Simulation summary

otherwise H-covered Ge(110), reaction GeCl4(g) → GeCl3* + Cl* (dissociative adsorption) at two bonded surface atoms (bare Ge and bare Ge), 1.36 nm² cell | HSE06-D3(BJ)//r2SCAN+rVV10 with a ωB97M-V cluster correction (remark: not checked against measurements) | E$_{ads}$ before reaction (negative = bound) -0.52 eV | energy of the product relative to the separated reactants -2.40 eV